Simulation summary

Compound	Space group	Functional	Result
Al2CoMn	I4/mmm	r2SCAN	Mn 3d contribution to N(E_F) in states per eV per Mn atom 0.71; Co 3d contribution to N(E_F) in states per eV per Co atom 0.55; Al 3p contribution to N(E_F) in states per eV per Al atom 0.12
SnPtNb14	Cmmm	r2SCAN	small-sphere absorption in water over the 400–700 nm range 13 μm²/μm³; small-sphere absorption in water over the 700–1350 nm range 3.5 μm²/μm³